Computed values

ωB97X-D3(BJ) predicts that the gas-phase reaction Si(CH3)3(OCH3) + cyclo[OSiH2OSiH2OSiH2] → Si(CH3)3(OSiH2OSiH2OSiH2OCH3) (second reactant: a molecular model of a siloxane ring of three Si; surface modeled: silica) has a Si-O distance (reacting bond in the first reactant) of 1.66 Å, a Si-O Mayer bond order (reacting bond in the first reactant) of 1.12, a Hirshfeld charge on the Si in the first reactant of 0.43 e, a Si-O distance (reacting bond in the second reactant) of 1.64 Å, a Si-O Mayer bond order (reacting bond in the second reactant) of 1.11 and a Hirshfeld charge on the Si at the reaction site in the second reactant of 0.51 e.
B3LYP-D4/C-PCM predicts that the second intermediate in the aqueous cleavage of the Si-O bond of SiF3-OSi(OH)2F (a cluster model of SiO2) by F⁻ (3 further explicit waters, etchant at 1 mol/L, associative path; at this point: adduct) has a Si-O distance (bond to the leaving group) of 1.723 Å.
B3LYP-D4/C-PCM gives the third transition state in the aqueous cleavage of the Si-O bond of SiF3-OSi(CH3)3 (a cluster model of a silylated oxide or low-k film) by H3PO4 (3 further explicit waters, etchant at 1 mol/L, associative path; at this point: H transfer) a Si-O distance (bond to the leaving group) of 1.770 Å and a magnitude of the imaginary frequency of 530 cm-1.
B3LYP-D4/C-PCM predicts that the third transition state in the aqueous cleavage of the Si-O bond of SiF3-OSi(OH)F2 (a cluster model of SiO2) by HF with H3O⁺ (3 further explicit waters, etchant at 1 mol/L, its parts already together, associative path; at this point: H transfer) has a Si-O distance (bond to the leaving group) of 1.845 Å and a magnitude of the imaginary frequency of 383 cm-1.
B3LYP-D4/C-PCM predicts that the second intermediate in the aqueous cleavage of the Si-O bond of Si(OH)F2-OSi(OH)3 (a cluster model of SiO2) by water (helped by H3PO4) (3 further explicit waters, etchant at 1 mol/L, associative path; at this point: adduct) has a Si-O distance (bond to the leaving group) of 1.653 Å.
B3LYP-D4/C-PCM predicts that the first activated complex formed when an aqueous HF2⁻ ion breaks the silicon–oxygen bond of the SiO2 model compound Si(OH)3-OSi(OH)3 (3 further explicit waters, etchant at 1 mol/L, associative path; at this point: Si-F forms and H transfer) has a Si-O distance (bond to the leaving group) of 1.628 Å, a magnitude of the imaginary frequency of 196 cm-1, a Si-F distance (forming bond) of 2.202 Å and an angle between the forming bond and the bond to the leaving group of 84 degrees.
B3LYP-D4/C-PCM gives the first transition state in the aqueous cleavage of the Si-O bond of SiF3-OSiH3 (a cluster model of SiO2) by HF with H3PO4 (3 further explicit waters, etchant at 1 mol/L, its parts already together, associative path; at this point: Si-F forms and H transfer) a Si-O distance (bond to the leaving group) of 1.580 Å, a magnitude of the imaginary frequency of 107 cm-1, a Si-F distance (forming bond) of 2.749 Å and an angle between the forming bond and the bond to the leaving group of 76 degrees.
B3LYP-D4/C-PCM gives the transition state in the aqueous cleavage of the Si-O bond of Si(CH3)3-OSi(OH)3 (a cluster model of a silylated oxide or low-k film) by H3PO4 (3 further explicit waters, etchant at 1 mol/L, direct path with no adduct; at this point: Si-O forms, Si-O breaks and H transfer) a Si-O distance (bond to the leaving group) of 1.980 Å, a magnitude of the imaginary frequency of 573 cm-1, a Si-O distance (forming bond) of 2.003 Å and an angle between the forming bond and the bond to the leaving group of 173 degrees.
B3LYP-D4/C-PCM gives the second intermediate in the aqueous cleavage of the Si-O bond of Si(OSiH3)3-OH (a cluster model of SiO2) by HF with HCl (3 further explicit waters, etchant at 1 mol/L, its parts already together, associative path; at this point: adduct) a Si-O distance (bond to the leaving group) of 1.682 Å, a Si-F distance (new bond) of 1.702 Å and an angle between the new bond and the bond to the leaving group of 92 degrees.
B3LYP-D4/C-PCM gives the third transition state in the aqueous cleavage of the Si-O bond of SiF2-O in the ring SiF2O(SiH2O)2 (a cluster model of strained SiO2) by water (3 further explicit waters, in pure water, associative path; at this point: Si-O breaks and H transfer) a Si-O distance (bond to the leaving group) of 1.937 Å and a magnitude of the imaginary frequency of 547 cm-1.
B3LYP-D4/C-PCM predicts that the intermediate in the aqueous cleavage of the Si-O bond of Si(OH)F2-OSiH3 (a cluster model of SiO2) by HCl (3 further explicit waters, etchant at 1 mol/L, its parts already together, associative path; at this point: adduct) has a Si-O distance (bond to the leaving group) of 1.624 Å, a Si-Cl distance (new bond) of 2.448 Å and an angle between the new bond and the bond to the leaving group of 89 degrees.
B3LYP-D4/C-PCM gives TS3 for Si–O cleavage by NH3 in the SiO2 cluster model Si(OH)F2-OSiH3 in aqueous solution (3 further explicit waters, etchant at 1 mol/L, associative path; at this point: 3 H transfers) a Si-O distance (bond to the leaving group) of 1.794 Å and a magnitude of the imaginary frequency of 408 cm-1.